DFT results

Within optPBE-vdW, substitutional In on the Mg site (In_Mg) in half-Heusler MgNiSb (space group F-43m) (1 in 8) is found to have a DOS within ~0.4 eV of EF of 0.468 states/eV per atom.
A neutral Y monovacancy (V_Y) (site 1 of 3) in Y5ScSb6 (space group C2/m) (36-atom cell) was studied in HSE12s, where its DOS within ~0.4 eV of EF equals 0.218 states/eV per atom.
CaLaPtSi (space group Pm) was studied in GGA-PBEsol, where its DOS within ~0.4 eV of EF equals 0.720 states/eV per atom, its G_VRH equals 22.41 GPa, its Young's modulus (Voigt–Reuss–Hill average) equals 60.61 GPa, its Γ-point frequency of the computational cell's topmost phonon branch equals 320.9 cm^-1, its mixing enthalpy with respect to P21/m Ca2PtSi and P21/m La2PtSi equals 2.351 meV per atom and its Poisson's ratio (Voigt–Reuss–Hill average) equals 0.353.
Substitutional Ca on the Ti site (Ca_Ti) in C54-titanium disilicide (1 in 12) was studied in HSE03, where its DOS within ~0.4 eV of EF equals 0.338 states/eV per atom.
Within MS-PBEl, substitutional Ni on the Al site (Ni_Al) in MoAl12 (space group Im-3) (8.33% Ni) is found to have a DOS within ~0.4 eV of EF of 0.477 states/eV per atom.
A neutral vanadium antisite on the W site in V3W (space group Fm-3m) (32-atom cell) was studied in vdW-DF-cx (remark: doubtful: the average over energy may be far from the value at the Fermi level itself, and can even change the other way), where its DOS within ~0.4 eV of EF equals 1.403 states/eV per atom.
SrZrPI (space group R3m) was studied in HSE (remark: doubtful: the average over energy may be far from the value at the Fermi level itself, and can even change the other way), where its DOS within ~0.4 eV of EF equals 0.432 states/eV per atom.
Within r2SCAN+SOC, substitutional P on the S site (P_S) (site 1 of 3) in a sheet of TaWS3Se (1 in 18) is found to have a DOS within ~0.4 eV of EF of 0.389 states/eV per atom.
Within LDA, a neutral U-on-Fe antisite (site 2 of 2) in UFe8Al4 intermetallic (space group C2/m, No. 12) (26-site supercell) (remark: doubtful) is found to have a DOS within ~0.4 eV of EF of 1.098 states/eV per atom, a spin polarization near EF of -24.77 %, a total magnetization of the cell of 16.18 Bohr magnetons and a maximum local spin moment of 1.951 Bohr magnetons.
VAu7Cu8 (space group I4/mmm) (middle pair) was studied in HSE, where its DOS within ~0.4 eV of EF equals 0.251 states/eV per atom, its spin polarization near EF equals -0.88 % and its maximum local spin moment equals 2.567 Bohr magnetons.
Within LDA, a neutral Se antisite on the Te site (Se_Te) (site 3 of 3) in Pt4S2Se3Te3 (space group Pm) (24-atom cell) is found to have a DOS within ~0.4 eV of EF of 0.303 states/eV per atom.
PdAgZnIn (space group F-43m) was studied in GGA-PBEsol, where its DOS within ~0.4 eV of EF equals 0.294 states/eV per atom.
CuInSnSe4 (space group Imma) was studied in GGA-PBEsol, where its DOS within ~0.4 eV of EF equals 0.295 states/eV per atom.
Within MS-PBEl, NiAs-type aluminium phosphide (space group P6_3/mmc) is found to have a DOS within ~0.4 eV of EF of 0.154 states/eV per atom.
A neutral interstitial C atom (C_i) in Cr3N2 (space group R-3c) (40-atom cell) was studied in HSE (remark: doubtful: the average over energy may be far from the value at the Fermi level itself, and can even change the other way), where its DOS within ~0.4 eV of EF equals 0.610 states/eV per atom.
MoIr5Al4 (space group P4/mmm) was studied in r2SCAN+SOC (remark: doubtful), where its DOS within ~0.4 eV of EF equals 0.265 states/eV per atom.
Within GGA-PBEsol, a neutral Au monovacancy (V_Au) in La2AuAl6Ge4 (space group R-3m) (52-atom cell) is found to have a DOS within ~0.4 eV of EF of 0.313 states/eV per atom.
Substitutional Si on the C site (Si_C) in W2Cr2CN3 (space group P-6m2) (1 in 4) was studied in optB86b-vdW, where its DOS within ~0.4 eV of EF equals 0.569 states/eV per atom.
Within GGA-PBEsol, Nb2Ru (space group Fmmm) (remark: doubtful: the average over energy may be far from the value at the Fermi level itself, and can even change the other way) is found to have a DOS within ~0.4 eV of EF of 0.887 states/eV per atom.
Within LDA, Ni substituting for Ge (site 1 of 3) in La2Zn3AlGe4 (space group C222) (1 in 12) is found to have a DOS within ~0.4 eV of EF of 0.366 states/eV per atom.
Within GGA-PBEsol, substitutional Si on the Ni site (Si_Ni) in Zr3NiO (space group Cmcm) (1 in 6) is found to have a DOS within ~0.4 eV of EF of 0.715 states/eV per atom.
A neutral Zn monovacancy (V_Zn) in Hf2CuZn6 (space group P-3m1) (27-atom cell) was studied in HSE, where its DOS within ~0.4 eV of EF equals 0.518 states/eV per atom.
Substitutional Si on the Ni site (Si_Ni) in Cu3Au-type MnNi3 (1 in 24) was studied in r²SCAN, where its DOS within ~0.4 eV of EF equals 0.582 states/eV per atom, its spin polarization near EF equals -25.99 % and its maximum local spin moment equals 3.640 Bohr magnetons.
A neutral B interstitial in Pd3Pb2Te2 (space group Pmmn) (28-atom cell) was studied in r²SCAN, where its DOS within ~0.4 eV of EF equals 0.319 states/eV per atom.
Within r²SCAN, a neutral Ge-on-Ag antisite in BaMg2AgGe (space group I4mm) (25-atom cell) is found to have a DOS within ~0.4 eV of EF of 0.358 states/eV per atom.
Within HSE, substitutional In on the Sn site (In_Sn) (site 7 of 8) in Sn8Ge3Si5 (space group Pm) (1 in 16) is found to have a DOS within ~0.4 eV of EF of 0.091 states/eV per atom.
Ba2CaLaTe4 (space group P2/m) was studied in r²SCAN, where its DOS within ~0.4 eV of EF equals 0.355 states/eV per atom, its G_VRH equals 22.01 GPa, its Young's modulus (Voigt–Reuss–Hill average) equals 55.54 GPa, its Poisson's ratio (Voigt–Reuss–Hill average) equals 0.262, its polycrystalline longitudinal sound velocity equals 3.603 km s⁻¹ and its speed of sound (shear waves, polycrystal) equals 2.047 km s⁻¹.
Within r²SCAN, substitutional vanadium on the Ti site in Ti3FeAl3Si2 (space group P-62m) (11.1% V) (remark: doubtful: the average over energy may be far from the value at the Fermi level itself, and can even change the other way) is found to have a DOS within ~0.4 eV of EF of 0.719 states/eV per atom.
Within SCAN, Pt3RhAl4 (space group Im-3m) is found to have a DOS within ~0.4 eV of EF of 0.428 states/eV per atom.
Within HSE12s, a neutral Mg antisite on the Y site (Mg_Y) in MgY2AlN (space group P4/mmm) (40-atom cell) is found to have a DOS within ~0.4 eV of EF of 0.173 states/eV per atom.
Ba2Pt2Au2BiAsSb2 (space group Pm) was studied in LDA, where its DOS within ~0.4 eV of EF equals 0.351 states/eV per atom.
Within MVS, a neutral Ta-on-V antisite in TaVW4 (space group P4/mmm) (24-atom cell) is found to have a DOS within ~0.4 eV of EF of 0.491 states/eV per atom.